Q: What does DFT (r2SCAN) give for AcRu2Ga2 (I4/mmm)?
A: The enthalpy of formation is -0.46 eV per atom.

Q: What does HSEsol give for Na2InGaTe4 (I-42m)?
A: The theoretical direct band gap is 1.23 eV, the bandgap calculated with spin–orbit coupling (SOC) is 0.96 eV, the density is 5.29 g/cm3 and the formation energy ΔEcp relative to the most competing phases is 1 meV atom⁻¹.

Q: What does r²SCAN+D4 give for IOCl5 (Cm)?
A: The enthalpy of formation is -0.14 eV per atom.

Task: estimate the r²SCAN+rVV10 result for Li3PS4 (Pmn21).
Answer: enthalpy of formation -1.08 eV per atom